Simulation summary

AuAg5In2 (Pbam), Cd substituting for Ag (site 3 of 3), 1 in 20
functional: MS-B86bl
remark: doubtful: it includes the strain energy of another functional's geometry
substitution energy E_sub: 0.1 eV

AgSbS (Pnma, no. 62), N-on-S substitution (N_S), on 1 of 8 sublattice sites
functional: r²SCAN
substitution energy E_sub: 2.8 eV

Cd2Zn2SeTe3 (P3m1, no. 156), I-on-Te substitution (I_Te) (site 2 of 3), on 1 of 12 sublattice sites
functional: r²SCAN+D3(BJ)-ATM
substitution energy E_sub: 0.7 eV

ferric oxide (Fe2O3) (R-3c, no. 167), P-on-O substitution (P_O), on 1 of 24 sublattice sites
functional: r²SCAN+rVV10
substitution energy E_sub: 4.6 eV

Au2ZnAt4 (P-42m, no. 111), Hg-on-Au substitution (Hg_Au), on 1 of 8 sublattice sites
functional: HSE06
remark: doubtful: it includes the strain energy of another functional's geometry
substitution energy E_sub: 0.3 eV

TaRuCoZn (F-43m), Pt substituting for Ru, 1 in 8
functional: r²SCAN+rVV10
substitution energy E_sub: 0.1 eV

LaCo5P3 (Cmcm), Cl substituting for P (6-fold site), 1 in 12
functional: PET-OMAD-S (machine-learned potential)
substitution energy E_sub: 2.6 eV

Co3Si (P6_3/mmc, no. 194), vanadium-on-Si substitution, on 1 of 6 sublattice sites
functional: r²SCAN
substitution energy E_sub: 0.6 eV

C15 TiCo2 (Fd-3m), Ta substituting for Co, 1 in 16
functional: r²SCAN+rVV10
substitution energy E_sub: 0.4 eV

Y7Au2Te2 (Imm2, no. 44), Ag-on-Au substitution (Ag_Au), on 1 of 6 sublattice sites
functional: BLYP
remark: doubtful: it includes the strain energy of another functional's geometry
substitution energy E_sub: 1.4 eV

sodium ferrite (NaFeO2) (Pc, no. 7), F-on-O substitution (F_O) (site 2 of 2), on 1 of 16 sublattice sites
functional: r²SCAN+rVV10
remark: doubtful: it includes the strain energy of another functional's geometry
substitution energy E_sub: -0.2 eV

TaRu6Al5 (C2/m, no. 12), Au-on-Ru substitution (Au_Ru) (next to 7 Al, 6 Ru and 1 Ta), on 1 of 18 sublattice sites
functional: r²SCAN
substitution energy E_sub: 0.0 eV

chalcopyrite silver gallium selenide, Hg-on-Ag substitution (Hg_Ag), on 1 of 10 sublattice sites
functional: HSE06
remark: doubtful
substitution energy E_sub: 1.3 eV

MgHg2Zn2Se5 (I-4m2), In substituting for Zn, 1 in 10
functional: r²SCAN
remark: doubtful
substitution energy E_sub: 0.8 eV

CaGa4O7 (C2/c, no. 15), Ti-on-Ga substitution (Ti_Ga) (site 2 of 2), on 1 of 8 sublattice sites
functional: MACE-MPA-0+D3(BJ) (machine-learned potential)
substitution energy E_sub: -2.4 eV

Zr2TiGeO8 (Cmmm, no. 65), N-on-O substitution (N_O) (next to 1 Ge and 2 Zr), on 1 of 32 sublattice sites
functional: MACE-MPA-0 (machine-learned potential)
substitution energy E_sub: 4.8 eV

In3Ga3As4Sb2 (Pm), Se substituting for As (site 4 of 4), 1 in 8
functional: GGA-PBEsol
remark: doubtful
substitution energy E_sub: -0.1 eV

Sc2Nb3Ge3 (Amm2, no. 38), As-on-Ge substitution (As_Ge) (site 2 of 4), on 1 of 12 sublattice sites
functional: HSE06
substitution energy E_sub: -0.5 eV

IrPtCuAl (F-43m), Au substituting for Pt, 1 in 8
functional: r²SCAN+rVV10
substitution energy E_sub: 1.0 eV

Mg3Cd3S5Se (Pm, no. 6), Ag-on-Mg substitution (Ag_Mg) (site 3 of 3), on 1 of 6 sublattice sites
functional: GGA-PBEsol
substitution energy E_sub: 3.6 eV

Ba2LaNbO6 (R-3, no. 148), Ti-on-Nb substitution (Ti_Nb), on 1 of 4 sublattice sites
functional: WC
remark: doubtful: it includes the strain energy of another functional's geometry
substitution energy E_sub: 1.5 eV

Ta3Zn2N (P4_132, no. 213), Nb-on-Ta substitution (Nb_Ta), on 1 of 12 sublattice sites
functional: PET-OMAD-S (machine-learned potential)
substitution energy E_sub: -0.1 eV

Hf3Cu4Si4 (C2/m, no. 12), In-on-Si substitution (In_Si) (3-fold site), on 1 of 12 sublattice sites
functional: r²SCAN+D3(BJ)+SOC
remark: doubtful: it includes the strain energy of another functional's geometry
substitution energy E_sub: 1.7 eV

MoSi2-type Au2Al (I4/mmm), Li substituting for Al, 1 in 9
functional: rev-vdW-DF2
remark: doubtful: it includes the strain energy of another functional's geometry
substitution energy E_sub: -0.5 eV

ordered PbSe0.25Te0.75 (Pmmm, no. 47), Bi-on-Pb substitution (Bi_Pb) (site 2 of 3), on 1 of 16 sublattice sites
functional: HSE06
remark: doubtful
substitution energy E_sub: 1.0 eV

ordered HfS1.2Te0.8 (P3m1, no. 156), Se-on-S substitution (Se_S) (site 2 of 6), on 1 of 18 sublattice sites
functional: LDA
remark: doubtful: it includes the strain energy of another functional's geometry
substitution energy E_sub: 0.6 eV

TiRhCu2 (I4/mmm, no. 139), Sc-on-Ti substitution (Sc_Ti), on 1 of 9 sublattice sites
functional: MACE-MPA-0 (machine-learned potential)
substitution energy E_sub: -0.4 eV

Sc3PdAg3O8 (C2/m, no. 12), Cd-on-Ag substitution (Cd_Ag) (site 2 of 2), on 1 of 6 sublattice sites
functional: vdW-DF2
remark: doubtful: it includes the strain energy of another functional's geometry
substitution energy E_sub: -1.0 eV

Mg2Cd4SSe5 (Pm, no. 6), Sb-on-Se substitution (Sb_Se) (site 1 of 5), on 1 of 10 sublattice sites
functional: mBEEF
remark: doubtful: it includes the strain energy of another functional's geometry
substitution energy E_sub: 3.0 eV

Fr2Pd3Te4 (Fmmm), Cs substituting for Fr, 1 in 8
functional: GGA-PBEsol
substitution energy E_sub: -0.1 eV

D022 titanium trialuminide, Zr-on-Al substitution (Zr_Al) (site 1 of 2), on 1 of 27 sublattice sites
functional: GGA-PBEsol
substitution energy E_sub: 0.4 eV

potassium dititanate (K2Ti2O5) (C2/m, no. 12), N-on-O substitution (N_O) (next to 1 Ti), on 1 of 20 sublattice sites
functional: WC
remark: doubtful: it includes the strain energy of another functional's geometry
substitution energy E_sub: 5.2 eV